formula  symmetry  functional  result
tulameenite (FePt2Cu)  -  r2SCAN+rVV10  ΔEf -0.30 eV per atom
Li15Gd2Cu3  P4/mmm, tetragonal  PBE  largest local moment 7.01 μB; μ_0M_s 0.00 T; absolute value of the spin polarization at EF 0.0 %; energy of the lowest non-ferromagnetic order relative to the ferromagnetic state -18 meV per magnetic atom